Simulation summary

We ran DFT-LDA on neutral antisite sulfur on the platinum sublattice (S_Pt) in a sheet of ordered HfPtS1.5Se2.5 (supercell of 36 atoms) (remark: doubtful) and found that its CBM depth below vacuum is 5.2 eV.
When the (11-20) surface of HCoOCl (P63mc) (4.9 Å film) is calculated with HISS, the CBM depth below vacuum is 3.9 eV.
When the (010) surface of BeHgZnTe3 (Imm2) (6.4 Å film) is calculated with DFT-LDA, the CBM depth below vacuum is 3.9 eV.
We ran DFT (PBEsol) on a slab model of the (111) surface of Rb2ZrBr6 (thickness t ≈ 12 Å (ordered-cell indices), Cs substitution at the outermost Rb sites) and found that its CBM depth below vacuum is 3.4 eV.
We ran DFT (PBEsol) on the (1 1 0) Cd2ZnSSe2 surface (Cmc21, No. 36) (slab thickness = 18.6 Å) and found that its CBM depth below vacuum is 4.7 eV.
When a neutral O vacancy (next to 3 Pt) in a sheet of MnPt3O8 (36-atom cell) is calculated with HSE06 hybrid DFT (remark: not the ground state), the CBM depth below vacuum is 5.8 eV.
When the (10-10) wurtzite lithium bromide surface (P63mc, No. 186) (slab thickness = 7.2 Å) is calculated with r2SCAN+rVV10, the CBM depth below vacuum is 1.7 eV.
When a 2D slab of As2OS2 (P1, No. 1) (2 monolayers) is calculated with DFT-LDA, the CBM depth below vacuum is 4.0 eV.